Computed values

With SOGGA, we obtain for the (110) tetragonal Al3CuNiCo surface [P4mm, tetragonal] (8.1 Å thick) a work function φ of 4.76 eV.
With PBEsol, we obtain for the (11-20) rhombohedral NiCo5Ru surface [R3m, rhombohedral] (3.8 Å thick) an electronic density of states near the Fermi level (within about 0.2 eV) of 1.564 states/eV per atom, a DOS spin polarization near E_F of -60.18 % and a largest single-site spin moment (m_max) of 1.937 Bohr magnetons.